NaBiO3 in No. 63, gap: HSE06, wavelength: 589, thickness: 500
functional: r2SCAN with independent particles and HSE06's gap, at long wavelengths
long-wave refractive index by independent particles: 2.14
long-wave birefringence by independent particles: 0.086

CsKMg2F6 in Fm-3m, gap: HSE06, wavelength: 589, thickness: 500
functional: r2SCAN with independent particles and HSE06's gap, at long wavelengths
long-wave refractive index by independent particles: 1.48
long-wave birefringence by independent particles: 0.000